{"formula": "Co₄NbTa", "sg": "Pmma, no. 51", "case": "2 + 2 superlattice", "xc": "DFT (PBEsol)", "mean nearest-neighbour (NN) distance of niobium for a coordination number of 16 [Å]": 2.783}